Crystal  System  Theory  Remark  Mean energy of the minority-spin Re d level in the conduction band (above the valence band edge) [eV]  Bottom of the minority-spin Re d level in the conduction band (above the valence band edge) [eV]  Top of the minority-spin Re d level in the conduction band (above the valence band edge) [eV]  Filling of the minority-spin Re d level in the conduction band [%]  Share on Re of the minority-spin Re d level in the conduction band [%]
2H-WSe2 (space group P63/mmc) with Re replacing 4.17% of the W atoms (6.7×10²⁰ cm⁻³)  bulk layered crystal, periodic array of neutral dopants, at the undoped r2SCAN+rVV10 lattice, site symmetry mm2, no spin-orbit coupling  TASK on r2SCAN+rVV10 geometries  not checked against measurements; another form is close in energy, and other methods may prefer it  1.68  1.55  1.88  0.0  30